Computed values

We ran rev-vdW-DF2 on an ordered monolayer of the carboxylic acid C7H5F9O2 (R-COOH → RCOO* + H*, R = 1H,1H,2H,2H-perfluorohexyl, H* on a surface anion) on pristine anatase TiO2(101) (3.45 molecules/nm², 2 per cell) (remark: this kind of calculation missed its lab check; such tilts were far too large) and found that its mean chain tilt from the substrate normal is 34.5 degrees.